| Crystal | Space group | Case | Theory | Result | experiment |
|---|---|---|---|---|---|
| KNb5O13 | Fmmm | without spin polarization | DFT-r2SCAN | energy of formation -2.81 eV/atom | - |
| TiVO4(OH) | Cc | (11-1) face | r²SCAN+U+rVV10 | surface energy 0.74 J/m2 | - |
| Sm2O2(CO3) | Pbcn | - | DFT-r2SCAN | energy of formation -3.01 eV/atom | - |
| ZnGa14GeN16 | P-4m2 | - | r²SCANh | calculated band gap with spin-orbit coupling 2.61 eV; density 6.14 g/cm³; energy above competing phases 26 meV/atom | - |
| SnV2O6 | P-31m | - | DFT-r2SCAN | net moment 0.22 μB/atom | - |
| NaB3N | P-3m1 | - | DFT-r2SCAN | net moment 0.00 μB/atom | - |
| L21 Ni2ZnGe | - | - | DFT-r2SCAN | shear modulus 42 GPa; Young's modulus 118 GPa | - |
| TlCu2SiSe4 | I-42m | - | r²SCAN+rVV10 | mean surface energy of the equilibrium shape 0.31 J/m²; flatness of the equilibrium shape 1; elongation of the equilibrium shape 1.01; sphericity of the equilibrium shape 0.89; formation energy of a 5 nm particle -0.277 eV per atom | - |
| GaBH4 | F-43m | - | r²SCAN+rVV10 | net moment 0.00 μB/atom | - |
| K2Ag8MnAl5F28 | P4/m | - | r²SCAN+rVV10 | shear modulus 22 GPa; Young's modulus 59 GPa | - |
| CaMgGe3(111) slab | Pm-3n | - | DFT-r2SCAN | surface energy 0.45 J/m2 | - |
| Hf | Fm-3m | - | DFT-r2SCAN | density 13.21 g/cm³; energy above competing phases 85 meV/atom; cohesive energy 6.28 eV/atom; states at Fermi level 1.34 per eV per atom | Hf (P63/mmc): cohesive energy 619.2 kJ/mol (atomisation enthalpy); Hf (hcp, P63/mmc): density 13.29 g/cm³ (293 K) |